Computed values

crystal; system; theory; remark; harmonic frequency [cm^-1]
α-cristobalite SiO2(101) with 4.9 single silanols per nm²; band of the O-H stretch of OH bonded to Si (one mode per cell) at the reacting site before the step O-Ru(C5H5)(CO)2* + H2O → O-Ru(OH)(CO)2* + CpH (earlier: RuCpEt(CO)2 binds at O-H and loses Et as C2H6), 1.6 nm² cell; DFT-PBEsol; such values missed their lab check in r2SCAN+rVV10; 3626